RbGeBi in P63mc by GAM => mean atomic volume 40.3 Å3/atom
Hg3AgNb6 in Amm2 by HSEsol+SOC => calculated E_gap 0.00 eV
VCsI6 in F-43m by TPSS => magnetization M 0.03 μ_B/atom
orthorhombic antiperovskite Sr3SiO by DFT-r2SCAN => harmonic average of the effective mass of holes over crystal directions 0.207 m_e